| compound | symmetry | functional | result |
|---|---|---|---|
| Sn$_2$PdRhBa | No. 129 | DFT (r2SCAN) | electrons per atom (filled shells, Sn 5s) 1.5; band centre from the Fermi level (filled shells, Sn 5s) -7.42 eV; electrons per atom (filled shells, Sn 5p) 2.9; band centre from the Fermi level (filled shells, Sn 5p) -2.75 eV |
| Ru$_3$Sc$_3$Ge$_2$B | No. 189 | DFT (r2SCAN) | interband ε2 (3 eV) 21; interband ε2 (5 eV) 11 |
| Pt6Cu5Si | Immm | DFT (r2SCAN) | mean interband ε2 from 800 to 2500 nm 27 |
| La4Ag3O4S4 | I-42m | DFT (r2SCAN) | states at the Fermi level per eV per atom of its element (Ag 4d) 0.39; states at the Fermi level per eV per atom of its element (La 5d) 0.038; states at the Fermi level per eV per atom of its element (La 4f) 0.024; states at the Fermi level per eV per atom of its element (O 2p) 0.087; states at the Fermi level per eV per atom of its element (S 3p) 0.95 |